DFT results

Compound  Symmetry  System  Theory  Remark  Result
BiMg<sub>2</sub>IrO<sub>8</sub>  #65  at a temperature of 600 K  r²SCAN  -  lattice thermal conductivity (κ<sub>l</sub>) along [100] 4.8 W/m·K; LTC along the b-axis 3.9 W/m·K; κ<sub>ph</sub> ∥ c 8.5 W/m·K
ZnWO<sub>4</sub>  #15  at a temperature of 600 K  r2SCAN+rVV10  -  phonon thermal conductivity (κ<sub>ph</sub>) 3.0 W/m·K; κ<sub>L</sub> (isotopically pure) 3.0 W/m·K; lattice thermal conductivity at a grain size of 100 nm 2.5 W/m·K; thermal diffusivity of the lattice 0.94 mm²/s; heat capacity at constant volume (C<sub>v</sub>) 3.20 MJ/(m³ K); anharmonic linewidth/frequency (heat-capacity-weighted, %) 5.6
olivine-type NaLuSiO<sub>4</sub>  -  at a temperature of 300 K  r²SCAN  -  phonon thermal conductivity (κ<sub>ph</sub>) 6.0 W/m·K; κ<sub>L</sub> (isotopically pure) 6.1 W/m·K; lattice thermal conductivity at a grain size of 100 nm 3.8 W/m·K; thermal diffusivity of the lattice 2.5 mm²/s; heat capacity at constant volume (C<sub>v</sub>) 2.37 MJ/(m³ K); anharmonic linewidth/frequency (heat-capacity-weighted, %) 1.5
CsSmSiS<sub>4</sub>  #19  at a temperature of 600 K  r2SCAN+rVV10  -  phonon thermal conductivity (κ<sub>ph</sub>) 0.56 W/m·K; κ<sub>L</sub> (isotopically pure) 0.56 W/m·K; lattice thermal conductivity at a grain size of 100 nm 0.51 W/m·K; thermal diffusivity of the lattice 0.37 mm²/s; heat capacity at constant volume (C<sub>v</sub>) 1.49 MJ/(m³ K); anharmonic linewidth/frequency (heat-capacity-weighted, %) 4.5
Rb<sub>2</sub>LiPO<sub>4</sub>  #36  at a temperature of 300 K  r²SCAN  -  lattice thermal conductivity (κ<sub>l</sub>) along [100] 1.8 W/m·K; LTC along the b-axis 0.90 W/m·K; κ<sub>ph</sub> ∥ c 1.1 W/m·K
LiUN<sub>2</sub>  #141  at a temperature of 300 K  r²SCAN  -  phonon thermal conductivity (κ<sub>ph</sub>) 11 W/m·K; κ<sub>L</sub> (isotopically pure) 11 W/m·K; lattice thermal conductivity at a grain size of 100 nm 5.4 W/m·K; thermal diffusivity of the lattice 4.2 mm²/s; heat capacity at constant volume (C<sub>v</sub>) 2.52 MJ/(m³ K); anharmonic linewidth/frequency (heat-capacity-weighted, %) 2.5
RbFe2F6  Pnma  at 300 K  r2SCAN+U  -  phonon thermal conductivity (κ<sub>ph</sub>) 1.3 W/m·K; κ<sub>L</sub> (isotopically pure) 1.3 W/m·K; lattice thermal conductivity at a grain size of 100 nm 1.2 W/m·K; thermal diffusivity of the lattice 0.51 mm²/s; heat capacity at constant volume (C<sub>v</sub>) 2.45 MJ/(m³ K); anharmonic linewidth/frequency (heat-capacity-weighted, %) 5.2
Ta<sub>2</sub>NiRuSn<sub>2</sub>  #122  at a temperature of 300 K  r²SCAN  -  phonon thermal conductivity (κ<sub>ph</sub>) 13 W/m·K; κ<sub>L</sub> (isotopically pure) 13 W/m·K; lattice thermal conductivity at a grain size of 100 nm 6.6 W/m·K; thermal diffusivity of the lattice 6.0 mm²/s; heat capacity at constant volume (C<sub>v</sub>) 2.09 MJ/(m³ K); anharmonic linewidth/frequency (heat-capacity-weighted, %) 0.63
AgCuPSe<sub>4</sub>  #82  at a temperature of 300 K  r2SCAN+rVV10  metallic, and in good metals electrons carry most of the heat; the lattice part leaves out scattering by electrons, so may be too high  phonon thermal conductivity (κ<sub>ph</sub>) 0.83 W/m·K; κ<sub>L</sub> (isotopically pure) 0.83 W/m·K; lattice thermal conductivity at a grain size of 100 nm 0.68 W/m·K; thermal diffusivity of the lattice 0.52 mm²/s; heat capacity at constant volume (C<sub>v</sub>) 1.59 MJ/(m³ K); anharmonic linewidth/frequency (heat-capacity-weighted, %) 4.9
SrDy2O4  Pnma  at 600 K  r²SCAN  -  phonon thermal conductivity (κ<sub>ph</sub>) 2.3 W/m·K; κ<sub>L</sub> (isotopically pure) 2.3 W/m·K; lattice thermal conductivity at a grain size of 100 nm 2.0 W/m·K; thermal diffusivity of the lattice 0.86 mm²/s; heat capacity at constant volume (C<sub>v</sub>) 2.71 MJ/(m³ K); anharmonic linewidth/frequency (heat-capacity-weighted, %) 6.1
fergusonite PrNbO<sub>4</sub>  -  at a temperature of 600 K  r²SCAN  -  lattice thermal conductivity (κ<sub>l</sub>) along [100] 2.1 W/m·K; LTC along the b-axis 1.7 W/m·K; κ<sub>ph</sub> ∥ c 2.2 W/m·K
MgZnSi2O6  C2/c  at 300 K  r²SCAN  -  phonon thermal conductivity (κ<sub>ph</sub>) 7.0 W/m·K; κ<sub>L</sub> (isotopically pure) 7.1 W/m·K; lattice thermal conductivity at a grain size of 100 nm 4.8 W/m·K; thermal diffusivity of the lattice 2.8 mm²/s; heat capacity at constant volume (C<sub>v</sub>) 2.51 MJ/(m³ K); anharmonic linewidth/frequency (heat-capacity-weighted, %) 1.7
Ga<sub>7</sub>AlSb<sub>8</sub>  #216  at a temperature of 300 K  r2SCAN+rVV10  -  phonon thermal conductivity (κ<sub>ph</sub>) 35 W/m·K; κ<sub>L</sub> (isotopically pure) 36 W/m·K; lattice thermal conductivity at a grain size of 100 nm 8.5 W/m·K; thermal diffusivity of the lattice 26 mm²/s; heat capacity at constant volume (C<sub>v</sub>) 1.37 MJ/(m³ K); anharmonic linewidth/frequency (heat-capacity-weighted, %) 0.47
AgAlSiS<sub>4</sub>  #82  at a temperature of 300 K  r²SCAN  -  phonon thermal conductivity (κ<sub>ph</sub>) 2.7 W/m·K; κ<sub>L</sub> (isotopically pure) 2.7 W/m·K; lattice thermal conductivity at a grain size of 100 nm 1.5 W/m·K; thermal diffusivity of the lattice 1.7 mm²/s; heat capacity at constant volume (C<sub>v</sub>) 1.59 MJ/(m³ K); anharmonic linewidth/frequency (heat-capacity-weighted, %) 2.8
8H hexagonal BaMnO<sub>3</sub>  -  at a temperature of 300 K  r2SCAN+U  -  lattice thermal conductivity (κ<sub>l</sub>) along [100] 3.7 W/m·K; LTC along the b-axis 3.7 W/m·K; κ<sub>ph</sub> ∥ c 4.8 W/m·K
Ga<sub>2</sub>O(PO<sub>4</sub>)  #2  at a temperature of 600 K  r²SCAN  -  lattice thermal conductivity (κ<sub>l</sub>) along [100] 1.9 W/m·K; LTC along the b-axis 1.4 W/m·K; κ<sub>ph</sub> ∥ c 1.9 W/m·K